Computed values

amorphous TiO2 with 4.1 OH per nm², reaction O-[C4H12NSi]* + HfCl4 → O-HfCl3* + [C4H12NSi]Cl* at a full inhibitor layer of bis(dimethylamino)dimethylsilane (bound by SiMe2(NMe2)2 + H* → SiC4H12N* + C2H7N; 2.0 per nm²), less one molecule per cell,, 1.46 nm² cell; optB88-vdW//r2SCAN+rVV10 (remark: not checked against measurements; one patch of a glass that a learned potential made); reaction energy from the separated reactants to the adsorbed products -0.85 eV
surface step WF6* + H* ⟶ WF5* + HF* on tetragonal WSi2(112) terminated by Si; r2SCAN+rVV10//rev-vdW-DF2 (remark: the same calculation in rev-vdW-DF2 missed its lab check; only an estimate, as no saddle converged; further bonds break past the saddle); Ea relative to separately adsorbed reactants 1.71 eV